| compound | space group | case | functional | remark | magnetization M [Bohr magnetons per atom] |
|---|---|---|---|---|---|
| K2NiF4-type K$_{2}$CoF$_{4}$ | - | - | DFT-r2SCAN | - | 0.4 |
| Fe$_{2}$SbPSe$_{6}$ | - | freestanding sheet, both in-plane lattice constants changed by +6% | DFT-PBEsol | - | 0.2 |
| FeBi$_{2}$Se$_{4}$ | - | freestanding sheet, both in-plane lattice constants changed by +1.5% | DFT (LDA) | - | 0.6 |
| Rb$_{5}$Fe$_{2}$VO$_{6}$ | #122 | - | PBE+U | - | 0.4 |
| LiLaRu$_{2}$O$_{6}$ | #123 | - | DFT-HSE06 | doubtful | 0.4 |
| Co$_{6}$TiSiGe$_{5}$ | #183 | uniaxial [0001] strain of +1.5%, laterally clamped | DFT-PBEsol | - | 0.0 |
| FeCoNi$_{2}$ | #216 | - | optB88-vdW | - | 1.4 |
| K4CoNi3F12 | Im-3m | - | DFT-r2SCAN | - | 0.1 |
| FeNiO$_{2}$ | #156 | - | DFT-PBEsol | - | 1.5 |
| IrCo$_{2}$ | #156 | biaxially strained by -2% in the (0001) plane | DFT-PBE | - | 0.0 |
| NaGdSSe | #160 | biaxially strained by -3% in the (0001) plane | DFT-PBEsol | - | 1.8 |
| FeCoB | #8 | - | DFT-PBE | - | 1.0 |
| MnNiAgGe | #216 | - | DFT-PBEsol | - | 1.0 |
| V$_{2}$TaCrC$_{4}$ | #12 | - | revPBE | - | 0.2 |
| RhCo | #187 | - | DFT-PBE | - | 1.3 |
| W$_{3}$VS$_{7}$Se | #156 | - | DFT (LDA) | - | 0.0 |